Simulation summary

Q: What does r2SCAN+D3(BJ)-ATM give for Hf₃S₂SeTe₃ (Cm, #8)?
A: The density of states within about 0.2 eV of the Fermi level is 0.087 states/eV per atom.

Task: estimate the r2SCAN+D3(BJ) result for a nanosheet of CaC₁₂ (P6/mmm, #191) (3 layers).
Answer: density of states within about 0.2 eV of the Fermi level 0.182 states/eV per atom

Q: What does mBEEF give for Au₄ZrSc₅ (P4/mmm, #123)?
A: The density of states within about 0.2 eV of the Fermi level is 0.759 states/eV per atom.

Task: estimate the HSE06 result for a (1 0 0)-oriented Cu₄Au₂Pt₃ surface (C2/m, #12) (8.0 Å film).
Answer: density of states within about 0.2 eV of the Fermi level 0.283 states/eV per atom

Q: What does LDA give for AlB2-type yttrium diboride?
A: The density of states within about 0.2 eV of the Fermi level is 0.337 states/eV per atom and the mean Fermi velocity is 5.929 10⁵ m/s.

Task: estimate the rVV10 result for Sn₂MgAs₂ (R-3m, #166).
Answer: density of states within about 0.2 eV of the Fermi level 0.258 states/eV per atom

Q: What does r2SCAN+SOC give for a (1 0 0)-oriented RhLaAsF surface (P4/nmm, #129) (12.0 Å film)?
A: The density of states within about 0.2 eV of the Fermi level is 0.316 states/eV per atom.

Task: estimate the r²SCAN result for ZrSc₂O (Cmmm, #65).
Answer: density of states within about 0.2 eV of the Fermi level 0.879 states/eV per atom and mean Fermi velocity 3.017 10⁵ m/s

Task: estimate the r2SCAN+rVV10 result for a (1 1 0)-oriented NiWTi₂ surface (P4/mmm, #123) (6.6 Å film).
Answer: density of states within about 0.2 eV of the Fermi level 1.337 states/eV per atom

Task: estimate the PBEsol result for the (101) surface of TaNb4Ga3 (I4/mcm) (9.1 Å film) (remark: doubtful: the average over energy may be far from the value at the Fermi level itself, and can even change the other way).
Answer: density of states within about 0.2 eV of the Fermi level 0.877 states/eV per atom

Q: What does r2SCAN+SOC give for a (0 0 1)-oriented AlPtSc surface (Pnma, #62) (11.3 Å film)?
A: The density of states within about 0.2 eV of the Fermi level is 0.567 states/eV per atom.

Task: estimate the TM result for a (1 1 0)-oriented Al₂VTi surface (P4/mmm, #123) (9.6 Å film).
Answer: density of states within about 0.2 eV of the Fermi level 0.770 states/eV per atom

Q: What does HSEsol give for a (10-11)-oriented Zn₃Ni₂Pd₂ surface (R-3m, #166) (7.0 Å film)?
A: The density of states within about 0.2 eV of the Fermi level is 0.342 states/eV per atom.

Q: What does r²SCAN give for a (1 0 0)-oriented Al₂AuPtLa surface (P4/nmm, #129) (4.4 Å film)?
A: The density of states within about 0.2 eV of the Fermi level is 0.467 states/eV per atom.

Q: What does PBEsol give for the (101) surface of Rh5Zn4Si (P4/mmm) (8.7 Å film)?
A: The density of states within about 0.2 eV of the Fermi level is 0.657 states/eV per atom.

Q: What does HSE06 give for a (1 0 0)-oriented Ag₄Au₄Pt surface (I4/mmm, #139) (8.5 Å film)?
A: The density of states within about 0.2 eV of the Fermi level is 0.235 states/eV per atom.

Q: What does r2SCAN+D3(BJ) give for a (11-20)-oriented Ti₂MgC surface (R-3m, #166) (6.1 Å film)?
A: The density of states within about 0.2 eV of the Fermi level is 0.952 states/eV per atom.

Q: What does optPBE-vdW give for the (110) surface of ZrAu2Al (Fm-3m) (7.0 Å film)?
A: The density of states within about 0.2 eV of the Fermi level is 0.768 states/eV per atom.

Q: What does PBEsol give for a (11-20)-oriented Al₂CuCo₃ surface (P3m1, #156) (3.9 Å film)?
A: The density of states within about 0.2 eV of the Fermi level is 1.134 states/eV per atom, the spin polarisation near the Fermi level is -42.53 % and the largest spin moment on one atom is 1.631 μB.

Q: What does LDA give for a (1 0 0)-oriented SnSi₄C surface (Imm2, #44) (5.4 Å film)?
A: The density of states within about 0.2 eV of the Fermi level is 0.380 states/eV per atom.

Task: estimate the PBEsol result for a (0 1 0)-oriented Ag₂H₂F₅ surface (Immm, #71) (7.2 Å film).
Answer: density of states within about 0.2 eV of the Fermi level 0.564 states/eV per atom

Task: estimate the optB88-vdW result for the (10-11) surface of CaMg6Zn6 (P6/mmm) (4.2 Å film).
Answer: density of states within about 0.2 eV of the Fermi level 0.425 states/eV per atom

Task: estimate the BEEF-vdW result for a (11-20)-oriented Sn₄AuNi₂ surface (R-3m, #166) (10.5 Å film).
Answer: density of states within about 0.2 eV of the Fermi level 0.499 states/eV per atom

Task: estimate the r²SCAN result for a (11-20)-oriented GaTa₄GeC₂ surface (P-6m2, #187) (4.7 Å film) (remark: doubtful).
Answer: density of states within about 0.2 eV of the Fermi level 0.332 states/eV per atom